Within r2SCAN+U shifted to the HSE06 gap, Fe2Cr(PO4)3 in R-3c is found to have an energy at which direct absorption first reaches 1 per micrometre of 4.10 eV, a calculated absorption threshold measured from the band-gap energy of 0.07 eV, an energy at which direct absorption first reaches 10 per micrometre of 4.34 eV, a coefficient of direct absorption for 589 nm light of 0.00 per μm and an ideal PCE at 0.5 μm absorber thickness (direct transitions only) of 0.0 %.
HfNi5 in P6/mmm was studied in r2SCAN, where its abs. cross section per particle volume (small sphere in water, 400–700 nm) equals 15 μm²/μm³ and its abs. cross section per particle volume (small sphere in water, 700–1350 nm) equals 3.4 μm²/μm³.
AlMgPm3S7 in P6_3 was studied in r2SCAN, where its m_n* parallel to the (001) plane equals 3.1 m₀ and its m_e* along c equals 0.98 m₀.
Y3ReC3 in Cmcm was studied in r2SCAN, where its average QTAIM atomic volume of Y equals 14.8 Å3, its average QTAIM atomic volume of Re equals 22.6 Å3 and its average QTAIM atomic volume of C equals 16.8 Å3.